LAK on r²SCAN geometries predicts that a Ga atom (bonded to 4 O at 1.81 to 1.87 Å) (the lower in coupling of 2 such) in InGaZnO₄ (amorphous) (quenched, defect-free, sample ID 5) (remark: such values missed their lab check; a learned potential made the glass) has a quadrupole coupling C_Q of ⁷¹Ga of 15.1 MHz.
LAK on r²SCAN geometries predicts that a Ga atom (bonded to 5 O; to 6 O without the defect; 3.57 Å from the defect) at interstitial H (charge -1; as H on metal; nearest metals Ga at 1.6 Å, Ga at 1.9 Å, Ga at 2.8 Å, Ga at 2.9 Å and Ga at 2.9 Å) in amorphous Ga2O3 (remark: such values missed their lab check; a learned potential made the glass; usually not the lowest form at this charge) has a quadrupole coupling C_Q of ⁷¹Ga of -20.5 MHz.